Simulation summary

Hf2TaRu intermetallic [P4/mmm, no. 123], (110) surface plane, 9.1 Å thin film by PET-MAD-S 1.6 (machine-learned potential) -> surface energy 2.3 J/m²
hafnium zirconium titanium nitride Hf2ZrTiN4 [R-3m, no. 166] by r²SCAN -> density of states within about 0.4 eV of the Fermi level 0.330 states/eV per atom
BaRh2In5 intermetallic, (010)-oriented film, about 8 Å thick, orientation given in the ordered crystal's axes, with gallium in place of the outermost indium by GGA-PBEsol -> work function 3.9 eV
Co6PdNi intermetallic [P3m1, no. 156], (11-20) surface plane, 3.8 Å thin film by GGA-PBEsol -> magnetic moment 1.5 μB per atom